First-principles data

formula & symmetry & system & functional & energy of formation [eV/atom] \\
\hline
KPt2As2 & I4/mmm & no spin & DFT-r2SCAN & -0.4 \\